r2SCAN+D3(BJ) gives 1T'-molybdenum ditelluride (at 0.5 gigapascals) a largest Te–ligand distance in the first coordination shell of 2.818 Å and a volume change of -1.673 %.